Simulation summary

## Ta1 W2 [No. 69]
r²SCAN results
density of states within about 0.2 eV of the Fermi level: 0.433 states/eV per atom
mean Fermi velocity: 7.677 10⁵ m/s

## Na1 S4 Sc1 Y2 [No. 12], ε_[010] = +1.5%, uniaxial
r²SCAN results
remark: doubtful: the average over energy may be far from the value at the Fermi level itself, and can even change the other way
density of states within about 0.2 eV of the Fermi level: 0.340 states/eV per atom